Calculations on Hf(OiPr)4 adsorbed on Si(100)-(2×1), with one Cl on each dimer atom (molecularly adsorbed at 0.42 per nm²) with r²SCAN+rVV10 (remark: not checked against measurements; counts from the monomer, though the vapour can be largely dimers) yield an adsorption energy E_ads (negative = exothermic) of -0.82 eV.
With rev-vdW-DF2, we obtain for CH2CO adsorbed on Rh(111) (remark: this method missed its lab check) an E_ads (negative if bound) of -1.78 eV and a formation energy referenced to gas-phase CH4, H2O and H2 of 2.08 eV.
Calculations on the MoOBr3/Mo(111) adsorption system with r²SCAN+rVV10//rev-vdW-DF2 (remark: the same calculation in rev-vdW-DF2 missed its lab check; some starts fell apart, so it may be short-lived) yield an E_ads (negative if bound) of -6.11 eV and a formation energy taking Mo(s), HBr(g), H2O(g) and H2(g) as the reference states of -6.87 eV.
Calculations on Zr(NEtMe)4 adsorbed on Si0.5Ge0.5(100)-(2×1), with one Cl on each dimer atom (molecularly adsorbed at 0.41 per nm²) with r²SCAN+rVV10 (remark: not checked against measurements; the gap nearly closes, so it's sensitive to the cell and method; one random arrangement of the alloy) yield an adsorption energy E_ads (negative = exothermic) of -0.69 eV.
With r²SCAN+rVV10//rev-vdW-DF2, we obtain for Co/Si-terminated CoSi(100) with adsorbed O2 (remark: the same calculation in rev-vdW-DF2 missed its lab check; some starts fell apart, so it may be short-lived; the slab's lower magnetic state isn't used) an E_ads (negative if bound) of -2.28 eV and a ΔE_form (ref. H2O(g) and H2(g)) of 2.69 eV.
Calculations on SiCl4 on a GaN(10-10) slab terminated by one NH2 per top Ga atom and one H per top N atom (molecularly adsorbed at 1.01 per nm²) with ωB97M-V//r²SCAN+rVV10 (remark: not checked against measurements; at best metastable, as a reacted form is lower in r2SCAN+rVV10) yield an adsorption energy E_ads (negative = exothermic) of -1.25 eV.
With RPA@PBEsol//r²SCAN+rVV10, we obtain for aniline adsorbed on bare β-Si3N4(0001) (molecularly adsorbed at 0.67 per nm²) (remark: not checked against measurements; the surface is metastable, as it has a lower form) an adsorption energy E_ads (negative = exothermic) of -4.18 eV.
With rev-vdW-DF2//r²SCAN+rVV10, we obtain for ClF3 adsorbed on amorphous Al2O3 with 7.2 F per nm² (molecularly adsorbed at 0.90 per nm²) (remark: not checked against measurements; partly dissociated, with a bond stretched by over 18%; one small patch, and a learned potential made the glass; the surface is metastable, as it has a lower form; a bond of the surface opens) an adsorption energy E_ads (negative = exothermic) of -1.35 eV.
Calculations on iPrOH adsorbed on Ge(100)-(2×1), with one H on each dimer atom (molecularly adsorbed at 0.78 per nm²) with HSE06-D3//r²SCAN+rVV10 (remark: not checked against measurements) yield an adsorption energy E_ads (negative = exothermic) of -0.40 eV.
With optB88-vdW//rev-vdW-DF2, we obtain for Al(N(CH3)2)2Cl adsorbed on the Al/Sc-terminated Al3Sc(111) surface (remark: the same calculation in rev-vdW-DF2 missed its lab check) an E_ads (negative if bound) of -2.22 eV and a formation energy relative to Al(s), CH4(g), NH3(g), HCl(g) and H2(g) of -0.36 eV.
With r²SCAN+rVV10, we obtain for Sn(NMe2)4 adsorbed on bare NiSi(010), in the setting Pnma, whose b is the shortest axis (molecularly adsorbed at 0.44 per nm²) (remark: not checked against measurements; the thin slab distorts; the surface is metastable, as it has a lower form; at best metastable, as a reacted form is lower in r2SCAN+rVV10) an adsorption energy E_ads (negative = exothermic) of -2.73 eV.
With optB88-vdW//rev-vdW-DF2, we obtain for H2O(ad) on a Ru(0001) slab preloaded with 1.9 C5H4Et groups per nm² (in-plane cell area 1.59 nm²) (remark: the same calculation in rev-vdW-DF2 missed its lab check on clean surfaces) an E_ads (negative if bound) of -0.49 eV.
Calculations on AlCl3 adsorbed on fluorinated β-Ga2O3(010) with 2.9 terminal and 8.7 bridging F per nm² (molecularly adsorbed at 0.73 per nm²) with RPA@PBEsol//r²SCAN+rVV10 (remark: not checked against measurements; counts from the monomer, though the vapour can be largely dimers; the surface is metastable, as it has a lower form) yield an adsorption energy E_ads (negative = exothermic) of -2.21 eV.
Calculations on adsorbed NF3 on amorphous HfO2 at an OH coverage of 6.7 groups per nm² (molecularly adsorbed at 0.84 per nm²) with rev-vdW-DF2//r²SCAN+rVV10 (remark: not checked against measurements; one small patch, and a learned potential made the glass) yield an adsorption energy E_ads (negative = exothermic) of -0.32 eV.
With rev-vdW-DF2, we obtain for atomic F adsorbed on Si-terminated IrSi(011) (axes b < a < c) precovered with 5.7 F per nm² (in-plane cell area 1.57 nm²) (remark: this method missed its lab check on clean surfaces; the surface itself rearranges; an adsorbed state may be short-lived) an E_ads (negative if bound) of -4.28 eV and an E_ads − E_ads(clean surface), positive if weaker of 1.24 eV.
With RPBE-D3//r²SCAN+rVV10, we obtain for WF6 on 4H-SiC(0001) terminated by one OH group per surface Si atom (molecularly adsorbed at 1.02 per nm²) (remark: not checked against measurements; an idealized termination) an adsorption energy E_ads (negative = exothermic) of -0.28 eV.
With r²SCAN+rVV10, we obtain for GaCl3 on the pristine bixbyite In2O3 (111) surface (molecularly adsorbed at 0.56 per nm²) (remark: not checked against measurements; counts from the monomer, though the vapour can be largely dimers) an adsorption energy E_ads (negative = exothermic) of -2.87 eV.
Calculations on Cu(hfac)(vtms) adsorbed on Cu(111) (hfac: hexafluoroacetylacetonate, vtms: vinyltrimethylsilane, SiC5H12) with optB88-vdW//rev-vdW-DF2 (remark: the same calculation in rev-vdW-DF2 missed its lab check) yield an E_ads (negative if bound) of -1.57 eV and a formation energy (against Cu(s), CH4(g), SiH4(g), H2O(g), HF(g) and H2(g)) of 10.98 eV.
With RPBE//rev-vdW-DF2, we obtain for SiCl2I2 bound to the silicon-terminated (10-11) face of hexagonal-phase MoSi2 (remark: the same calculation in rev-vdW-DF2 missed its lab check) an E_ads (negative if bound) of 0.29 eV and a ΔE_form (ref. HCl(g), SiH4(g), HI(g), H2(g)) of -2.21 eV.
Calculations on Ni(EtCp)2 adsorbed on Al/Ni-terminated NiAl(110) with optB88-vdW//rev-vdW-DF2 (remark: the same calculation in rev-vdW-DF2 missed its lab check) yield an E_ads (negative if bound) of -1.14 eV and an energy of formation from Ni(s), CH4(g) and H2(g) of 13.92 eV.
Calculations on dicobalt hexacarbonyl tert-butylacetylene adsorbed on bare bixbyite Y2O3(111) (molecularly adsorbed at 0.52 per nm²) with ωB97M-V//r²SCAN+rVV10 (remark: not checked against measurements) yield an adsorption energy E_ads (negative = exothermic) of -2.71 eV.
Calculations on ZrCl4 adsorbed on low-cristobalite SiO2(101) with a surface F density of 4.9 nm⁻² (molecularly adsorbed at 0.61 per nm²) with rev-vdW-DF2//r²SCAN+rVV10 (remark: not checked against measurements) yield an adsorption energy E_ads (negative = exothermic) of -0.34 eV.
Calculations on InMe3 adsorbed on chlorinated rutile TiO2(110), with 2.6 terminal Cl and 2.6 bridging Cl per nm² (molecularly adsorbed at 0.87 per nm²) with HSE06-D3//r²SCAN+rVV10 (remark: not checked against measurements; partly dissociated, with a bond stretched by over 18%; depends on the slab's thickness; at best metastable, as a reacted form is lower in r2SCAN+rVV10) yield an adsorption energy E_ads (negative = exothermic) of -1.49 eV.
With rev-vdW-DF2//r²SCAN+rVV10, we obtain for HF on an isolated monolayer of MoS2 (molecularly adsorbed at 0.72 per nm²) (remark: not checked against measurements) an adsorption energy E_ads (negative = exothermic) of -0.14 eV.